Simulation summary

Crystal; Space group; Theory; Result
cubic AlAs; -; r2SCAN + SOC; "spin-orbit split-off energy 0.29 eV; valence-band spin-splitting energy 0.00 meV; energy separation of the spin-split conduction bands 0.00 meV"
As4CdMgSi2; #82; r2SCAN + SOC; "spin-orbit split-off energy 0.29 eV; valence-band spin-splitting energy 5 meV; valence-band spin-splitting coefficient α 0.21 eV Å; energy separation of the spin-split conduction bands 0.00 meV"
HfNa2SSe2; #12; r2SCAN + SOC; "spin-orbit split-off energy 0.38 eV; valence-band spin-splitting energy 0.00 meV; valence-band spin-splitting coefficient α 0.00 eV Å; energy separation of the spin-split conduction bands 0.00 meV; spin-splitting parameter α of the conduction band 0.00 eV Å"
ordered SrSe0.75S0.25; #123; r2SCAN + SOC; "spin-orbit split-off energy 0.35 eV; valence-band spin-splitting energy 0.00 meV; valence-band spin-splitting coefficient α 0.00 eV Å; energy separation of the spin-split conduction bands 0.00 meV; spin-splitting parameter α of the conduction band 0.00 eV Å"
Cd2Rb2STe2; #12; r2SCAN + SOC; "spin-orbit split-off energy 0.52 eV; valence-band spin-splitting energy 0.00 meV; valence-band spin-splitting coefficient α 0.00 eV Å; energy separation of the spin-split conduction bands 0.00 meV; spin-splitting parameter α of the conduction band 0.00 eV Å"
La2BrCl5; Pm; r2SCAN + SOC; "spin-orbit split-off energy 0.32 eV; valence-band spin-splitting energy 0.00 meV; valence-band spin-splitting coefficient α 0.08 eV Å; energy separation of the spin-split conduction bands 0.00 meV"
KO12Sb3Sr4; #229; r2SCAN + SOC; "spin-orbit split-off energy 0.019 eV; valence-band spin-splitting energy 0.00 meV; valence-band spin-splitting coefficient α 0.00 eV Å; energy separation of the spin-split conduction bands 0.00 meV; spin-splitting parameter α of the conduction band 0.00 eV Å"
BaS2SeZr; #123; r2SCAN + SOC; "spin-orbit split-off energy 0.13 eV; valence-band spin-splitting energy 0.00 meV; valence-band spin-splitting coefficient α 0.00 eV Å; split-off gap in the conduction band 0.063 eV; energy separation of the spin-split conduction bands 0.00 meV"
Ag3CuI4; #121; r2SCAN + SOC; "spin-orbit split-off energy 0.43 eV; valence-band spin-splitting energy 0.00 meV; valence-band spin-splitting coefficient α 0.07 eV Å; energy separation of the spin-split conduction bands 0.00 meV"
ZnIn2S4; P-42m; r2SCAN + SOC; "spin-orbit split-off energy 0.065 eV; valence-band spin-splitting energy 0.00 meV; energy separation of the spin-split conduction bands 0.00 meV"
LiCuIn2Te4; I-4; r2SCAN + SOC; "spin-orbit split-off energy 0.55 eV; valence-band spin-splitting energy 0.00 meV; energy separation of the spin-split conduction bands 0.00 meV; spin-splitting parameter α of the conduction band 0.11 eV Å"
Cs2CeUSe6; Fm-3m; r2SCAN + SOC; "spin-orbit split-off energy 0.21 eV; valence-band spin-splitting energy 0.00 meV; valence-band spin-splitting coefficient α 0.00 eV Å; energy separation of the spin-split conduction bands 0.00 meV; spin-splitting parameter α of the conduction band 0.00 eV Å"
KLi2NbSe4; #121; r2SCAN + SOC; "spin-orbit split-off energy 0.20 eV; valence-band spin-splitting energy 39 meV; valence-band spin-splitting coefficient α 0.38 eV Å; energy separation of the spin-split conduction bands 0.00 meV"
Cl6InNaRb2; #225; r2SCAN + SOC; "spin-orbit split-off energy 0.067 eV; valence-band spin-splitting energy 0.00 meV; valence-band spin-splitting coefficient α 0.00 eV Å; energy separation of the spin-split conduction bands 0.00 meV; spin-splitting parameter α of the conduction band 0.00 eV Å"
rock-salt BaS; -; r2SCAN + SOC; "spin-orbit split-off energy 0.13 eV; valence-band spin-splitting energy 0.00 meV; valence-band spin-splitting coefficient α 0.00 eV Å; energy separation of the spin-split conduction bands 0.00 meV; spin-splitting parameter α of the conduction band 0.00 eV Å"
Be2P2Ra; #139; r2SCAN + SOC; "spin-orbit split-off energy 0.30 eV; valence-band spin-splitting energy 0.00 meV; valence-band spin-splitting coefficient α 0.00 eV Å; energy separation of the spin-split conduction bands 0.00 meV; spin-splitting parameter α of the conduction band 0.00 eV Å"